First-principles data

W_ad on free-standing ML 2H-MoTe₂ by r²SCAN+rVV10 (remark: the same atoms are lower as another defect; such values missed their lab check) -> transition level ε(+/0) measured from the VBM 0.28 eV, transition level ε(+/0) measured down from the CBM 0.89 eV, (+1/0) charge transition level relative to the vacuum level -4.79 eV, transition level ε(0/-) measured from the VBM 1.40 eV, transition level ε(0/-) measured down from the CBM -0.23 eV, (0/-1) charge transition level relative to the vacuum level -3.68 eV